{"compound": "CaP", "space_group": "P-6m2, No. 187", "method": "r2SCAN meta-GGA", "average LO phonon energy [meV]": 36}
{"compound": "ordered Mg0.5Cd0.5Se", "space_group": "R3m, No. 160", "method": "r2SCAN+rVV10 and r2SCAN", "average LO phonon energy [meV]": 31}
{"compound": "LaGaOS2", "space_group": "Pca2_1, No. 29", "method": "r2SCAN meta-GGA", "average LO phonon energy [meV]": 42}
{"compound": "galena (PbS)", "method": "r2SCAN+rVV10 and r2SCAN", "average LO phonon energy [meV]": 28}
{"compound": "ZnAl2Te4", "space_group": "P-42m", "method": "r2SCAN+rVV10 and r2SCAN", "average LO phonon energy [meV]": 29}
{"compound": "Ba3Al3P5", "space_group": "R-3c, No. 167", "method": "r2SCAN+rVV10 and r2SCAN", "average LO phonon energy [meV]": 28}
{"compound": "ordered ZnTe0.5Se0.5", "space_group": "R3m, No. 160", "method": "r2SCAN+rVV10 and r2SCAN", "average LO phonon energy [meV]": 28}
{"compound": "RbUO2(NO3)3", "space_group": "R-3c", "method": "r2SCAN meta-GGA", "average LO phonon energy [meV]": 26}
{"compound": "Ba2Mg2Sb3", "space_group": "C2/m, No. 12", "method": "r2SCAN+rVV10 and r2SCAN", "average LO phonon energy [meV]": 19}
{"compound": "InGa2N3", "space_group": "Cc, No. 9", "method": "r2SCAN meta-GGA", "average LO phonon energy [meV]": 82}
{"compound": "alpha-Dy2S3", "method": "r2SCAN meta-GGA", "average LO phonon energy [meV]": 37}
{"compound": "LiBeAs", "space_group": "P4/nmm, No. 129", "method": "r2SCAN meta-GGA", "average LO phonon energy [meV]": 46}
{"compound": "LaBiO3", "space_group": "R3c, No. 161", "method": "r2SCAN meta-GGA", "average LO phonon energy [meV]": 61}
{"compound": "orthorhombic perovskite NdRhO3", "method": "r2SCAN meta-GGA", "average LO phonon energy [meV]": 46}
{"compound": "TiGeO4", "space_group": "P21/c", "method": "r2SCAN meta-GGA", "average LO phonon energy [meV]": 75}
{"compound": "SrAg2GeS4", "space_group": "I222", "method": "r2SCAN meta-GGA", "average LO phonon energy [meV]": 23}
{"compound": "olivine Tm2ZnS4", "method": "r2SCAN meta-GGA", "average LO phonon energy [meV]": 36}
{"compound": "Sr4BiNTe", "space_group": "I4mm", "method": "r2SCAN+rVV10 and r2SCAN", "average LO phonon energy [meV]": 26}
{"compound": "Sr3AsN", "space_group": "Pnma, No. 62", "method": "r2SCAN+rVV10 and r2SCAN", "average LO phonon energy [meV]": 34}
{"compound": "BaO", "space_group": "P6_3/mmc, No. 194", "method": "r2SCAN meta-GGA", "average LO phonon energy [meV]": 49}
{"compound": "Cd3ZnSe4", "space_group": "P-43m", "method": "r2SCAN+rVV10 and r2SCAN", "average LO phonon energy [meV]": 26}
{"compound": "Ba3O2S", "space_group": "P-3m1, No. 164", "method": "r2SCAN meta-GGA", "average LO phonon energy [meV]": 41}
{"compound": "NZP-type CsZr2(PO4)3", "method": "r2SCAN meta-GGA", "average LO phonon energy [meV]": 72}
{"compound": "Sr2SiSe4", "space_group": "Ama2, No. 40", "method": "r2SCAN+rVV10 and r2SCAN", "average LO phonon energy [meV]": 21}